Calculated properties

Q: What does PBE give for monoclinic SnCdSi2O7 [C2]?
A: The energy of formation is -2.17 eV per atom.